{"formula": "Hf4TaAu5", "sg": "P4/n", "xc": "GGA-PBE", "net spin moment [μB/atom]": 0.0}
{"formula": "Ta2TiO3", "sg": "P4/mmm, no. 123", "xc": "GGA-PBE", "net spin moment [μB/atom]": 0.0}
{"formula": "MgLa3", "sg": "Pm-3m, no. 221", "xc": "r²SCAN", "net spin moment [μB/atom]": 0.0}
{"formula": "Zr2LiP2N", "sg": "P-3m1, no. 164", "xc": "r²SCAN", "net spin moment [μB/atom]": 0.0}
{"formula": "SmRh2", "sg": "P6/mmm", "observed": "SmRh2 (cubic Laves, Fd-3m): saturation moment per atom = 0.177 μB", "xc": "GGA-PBE", "remark": "4f moments left out", "net spin moment [μB/atom]": 0.0}
{"formula": "Ni10LaCa", "sg": "P-4m2, no. 115", "xc": "r²SCAN", "net spin moment [μB/atom]": 0.5}
{"formula": "Cs2CoVO5", "sg": "P21", "xc": "r²SCAN", "net spin moment [μB/atom]": 0.0}
{"formula": "BeTlF3", "sg": "Pnma, no. 62", "xc": "r2SCAN+rVV10", "net spin moment [μB/atom]": 0.0}
{"formula": "Cd2RbCsI6", "sg": "P63/mmc, no. 194", "xc": "r2SCAN+rVV10", "net spin moment [μB/atom]": 0.0}
{"formula": "NbNa2RbO4", "sg": "I-42m, no. 121", "xc": "r²SCAN", "net spin moment [μB/atom]": 0.0}
{"formula": "Sc2Cs3Br9", "sg": "P-3m1, no. 164", "xc": "r2SCAN+rVV10", "net spin moment [μB/atom]": 0.0}
{"formula": "MnOs", "sg": "Pnma", "xc": "GGA-PBE", "net spin moment [μB/atom]": 0.0}
{"formula": "VCrMn2Te4", "sg": "C2/c, no. 15", "xc": "r²SCAN", "remark": "the magnetic order is undecided", "net spin moment [μB/atom]": 0.1}
{"formula": "AlOF (aluminum oxyfluoride)", "sg": "P3m1, no. 156", "xc": "r2SCAN+D4", "net spin moment [μB/atom]": 0.0}
{"formula": "Nb2WBC", "sg": "Cmcm", "xc": "r²SCAN", "net spin moment [μB/atom]": 0.0}
{"formula": "ScMn2TlSe4", "sg": "P-3m1, no. 164", "xc": "r²SCAN", "net spin moment [μB/atom]": 0.0}